transition-state theory on optB88-vdW//r²SCAN+rVV10 run on bare Ru(0001), reaction MoO2Cl2 → MoO2Cl* + Cl* at a full inhibitor layer of (dimethylamino)trimethylsilane (bound by SiMe3(NMe2) → SiC5H14N* + ½ H2; 1.9 per nm²), 1.57 nm² cell, gas at 10 Pa (remark: not checked against measurements; a lower path may exist; from a constrained structure, not a true saddle; the inhibitors move aside, over an unknown barrier; the rate leaves out the wait in a deeper state, so may be far too fast; the top may be a constrained point on the way into the layer; with estimated vibrations) finished: log10 of the net rate per site in s⁻¹, ignoring competing reactions (250 °C) = 4.1, log10 of the net rate per site in s⁻¹, ignoring competing reactions (400 °C) = 3.5, log10 of the net rate per site in s⁻¹, ignoring competing reactions (550 °C) = 2.1
transition-state theory on r²SCAN+rVV10 run on methylated amorphous SiO2 (a model of SiOCH), with 2.8 Si-CH3 and 1.4 OH per nm², reaction O-[C4H12NSi]* + HfCl4 → O-HfCl3* + [C4H12NSi]Cl at a full inhibitor layer of bis(dimethylamino)dimethylsilane (bound by SiMe2(NMe2)2 + H* → SiC4H12N* + C2H7N; 0.7 per nm²), 1.45 nm² cell, gas at 10 Pa (remark: not checked against measurements; one patch of a glass that a learned potential made; the slab may have a lower form; with estimated vibrations) finished: log10 of the net rate per site in s⁻¹, ignoring competing reactions (150 °C) = -15.9, log10 of the net rate per site in s⁻¹, ignoring competing reactions (250 °C) = -12.8, log10 of the net rate per site in s⁻¹, ignoring competing reactions (350 °C) = -10.7
transition-state theory on r²SCAN+rVV10 run on clean copper (111) surface, reaction RuO4 → RuO3* + O* at a full inhibitor layer of pivalic acid (bound by tBuCOOH → C5H9O2* + ½ H2; 3.4 per nm²), less one molecule per cell,, 1.48 nm² cell, gas at 10 Pa (remark: not checked against measurements; the inhibitors move aside, over an unknown barrier; the product can fall back, so it assumes a further step that takes 1 s; with estimated vibrations) finished: log10 of the net rate per site in s⁻¹, ignoring competing reactions (150 °C) = -7.6, log10 of the net rate per site in s⁻¹, ignoring competing reactions (250 °C) = -6.0, log10 of the net rate per site in s⁻¹, ignoring competing reactions (350 °C) = -4.9
transition-state theory on HSE06-D3(BJ)//r²SCAN+rVV10 run on a-Al2O3 with an OH site density of 7.2 sites/nm², reaction O-[C3H9Si]* + MoO2Cl2 → O-MoO2Cl* + [C3H9Si]Cl at a full inhibitor layer of (diethylamino)trimethylsilane (bound by SiMe3(NEt2) + H* → SiC3H9* + C4H11N; 2.7 per nm²), less one molecule per cell,, 1.11 nm² cell, gas at 10 Pa (remark: not checked against measurements; one patch of a glass that a learned potential made; the slab has a lower form; with estimated vibrations) finished: log10 of the net rate per site in s⁻¹, ignoring competing reactions (250 °C) = -3.4, log10 of the net rate per site in s⁻¹, ignoring competing reactions (400 °C) = -3.0, log10 of the net rate per site in s⁻¹, ignoring competing reactions (550 °C) = -2.8
transition-state theory on HSE06-D3(BJ)//r²SCAN+rVV10 run on a-TiO2 with 4.1 OH groups per nm² after chemisorption of Ru(DMBD)(CO)3 as Ru(DMBD)(CO)2* with loss of CO, reaction Ru(dmbd)(CO)2* + H2 → Ru(dmbd)(CO)2(H2) (which leaves the surface), 1.46 nm² cell, gas at 10 Pa (remark: not checked against measurements; one patch of a glass that a learned potential made) finished: log10 of the net rate per site in s⁻¹, ignoring competing reactions (150 °C) = -1.3, log10 of the net rate per site in s⁻¹, ignoring competing reactions (250 °C) = -0.3, log10 of the net rate per site in s⁻¹, ignoring competing reactions (350 °C) = 0.5, log10 of the net rate per site in s⁻¹, ignoring competing reactions (450 °C) = 1.0
transition-state theory on r²SCAN+rVV10 run on amorphous Si3N4 with 4.3 NH2 and 4.3 NH per nm², reaction N-H* + SiMe2(tBu)(NMe2) → N-SiMe2(tBu)* + HNMe2 (SiMe2(tBu)(NMe2) = (tert-butyl)(dimethylamino)dimethylsilane), 1.16 nm² cell, gas at 10 Pa (remark: this method missed its lab check on sticking probabilities; its edge-sharing tetrahedra may be unusually reactive; one patch of a glass that a learned potential made; the slab has a lower form) finished: log10 of the net rate per site in s⁻¹, ignoring competing reactions (150 °C) = -14.6, log10 of the net rate per site in s⁻¹, ignoring competing reactions (250 °C) = -12.4, log10 of the net rate per site in s⁻¹, ignoring competing reactions (350 °C) = -10.9, log10 of the net rate per site in s⁻¹, ignoring competing reactions (450 °C) = -9.9
transition-state theory on rev-vdW-DF2//r²SCAN+rVV10 run on bare TiN(100) slab, reaction [C4H9S]* + HfCl4 → Cl* + [C4H9S]HfCl3 at a full inhibitor layer of butanethiol (bound by BuSH → C4H9S* + ½ H2; 5.6 per nm²), less one molecule per cell,, 1.78 nm² cell, gas at 10 Pa (remark: not checked against measurements; from a constrained structure, not a true saddle; in the adsorbed product the ligand only bridges to the surface; other bonds change too; the constraint may raise the top; the products lie above the transition state; the reference layer relaxed to a lower form; the separated products may be too high; with estimated vibrations) finished: log10 of the net rate per site in s⁻¹, ignoring competing reactions (150 °C) = -11.4, log10 of the net rate per site in s⁻¹, ignoring competing reactions (250 °C) = -9.4, log10 of the net rate per site in s⁻¹, ignoring competing reactions (350 °C) = -8.1
transition-state theory on HSE06-D3(BJ)//r²SCAN+rVV10 run on amorphous HfO2 with 6.7 OH per nm², reaction [C5H7O2]* + Ru(tmm)(CO)3 → [C5H7O2]Ru(tmm)(CO)2* + CO (Ru(tmm)(CO)3 = tricarbonyl(trimethylenemethane)ruthenium) at a full inhibitor layer of acetylacetone (enol) (bound by Hacac + OH* → C5H7O2* + H2O; 3.3 per nm²), less one molecule per cell,, 1.19 nm² cell, gas at 10 Pa (remark: not checked against measurements; an unconfirmed saddle; one patch of a glass that a learned potential made; with estimated vibrations) finished: log10 of the net rate per site in s⁻¹, ignoring competing reactions (150 °C) = -21.3, log10 of the net rate per site in s⁻¹, ignoring competing reactions (250 °C) = -17.3, log10 of the net rate per site in s⁻¹, ignoring competing reactions (350 °C) = -14.6
transition-state theory on r²SCAN+rVV10 run on clean tungsten (110) surface, reaction [C2H3O2]* + HfCpCl3 → Cl* + [C2H3O2]Hf(C5H5)Cl2* (HfCpCl3 = trichloro(cyclopentadienyl)hafnium) at a full inhibitor layer of acetic acid (bound by AcOH → C2H3O2* + ½ H2; 7.4 per nm²), 1.48 nm² cell, gas at 10 Pa (remark: not checked against measurements; from a constrained structure, not a true saddle; the final products' energy is unknown; with estimated vibrations) finished: log10 of the net rate per site in s⁻¹, ignoring competing reactions (150 °C) = -49.4, log10 of the net rate per site in s⁻¹, ignoring competing reactions (250 °C) = -40.3, log10 of the net rate per site in s⁻¹, ignoring competing reactions (350 °C) = -34.1
transition-state theory on rev-vdW-DF2//r²SCAN+rVV10 run on clean molybdenum (110) surface, reaction HfCl4 → HfCl3* + Cl* at a full inhibitor layer of butanal (bound by butanal → C4H7O* + ½ H2; 5.9 per nm²), 1.54 nm² cell, gas at 10 Pa (remark: not checked against measurements; a product has no bond to the surface, and might desorb; from a constrained structure, not a true saddle; includes a rearrangement of the surface; the product can fall back, so it assumes a further step that takes 1 s; the top may be a constrained point on the way into the layer; with estimated vibrations) finished: log10 of the net rate per site in s⁻¹, ignoring competing reactions (150 °C) = -7.5, log10 of the net rate per site in s⁻¹, ignoring competing reactions (250 °C) = -6.3, log10 of the net rate per site in s⁻¹, ignoring competing reactions (350 °C) = -7.0
transition-state theory on optB88-vdW//r²SCAN+rVV10 run on clean cobalt (0001) surface, reaction [C4H9S]* + Hf(NMe2)4 → NMe2* + [C4H9S]Hf(NMe2)3 (Hf(NMe2)4 = tetrakis(dimethylamido)hafnium) at a full inhibitor layer of butanethiol (bound by BuSH → C4H9S* + ½ H2; 6.1 per nm²), less one molecule per cell,, 1.47 nm² cell, gas at 10 Pa (remark: not checked against measurements; an inhibitor lifts off the surface, over an unknown barrier; from a constrained structure, not a true saddle; the final products' energy is unknown; with estimated vibrations) finished: log10 of the net rate per site in s⁻¹, ignoring competing reactions (150 °C) = -44.1, log10 of the net rate per site in s⁻¹, ignoring competing reactions (250 °C) = -36.7, log10 of the net rate per site in s⁻¹, ignoring competing reactions (350 °C) = -31.7
transition-state theory on HSE06-D3(BJ)//r²SCAN+rVV10 run on amorphous WO3, OH coverage 4.1 nm⁻² (native WOx model), reaction O-H* + Ru(EtCp)2 → O-Ru(EtCp)* + EtCpH (Ru(EtCp)2 = bis(ethylcyclopentadienyl)ruthenium) at a full inhibitor layer of trimethoxy(propyl)silane (bound by Si(nPr)(OMe)3 + H* → SiC5H13O2* + CH4O; 2.0 per nm²), 1.46 nm² cell, gas at 10 Pa (remark: not checked against measurements; a surface atom is drawn up, over an unknown barrier; no saddle was found; one patch of a glass that a learned potential made; the products lie above the transition state; with estimated vibrations) finished: log10 of the net rate per site in s⁻¹, ignoring competing reactions (150 °C) = -30.0, log10 of the net rate per site in s⁻¹, ignoring competing reactions (250 °C) = -24.5, log10 of the net rate per site in s⁻¹, ignoring competing reactions (350 °C) = -20.8